Ta3Si (P42/n), (210) surface | r2SCAN | surface energy: 2.77 J/m²
CaCoN (P42/mmc, tetragonal), (102) face | r2SCAN | surface energy: 1.46 J/m²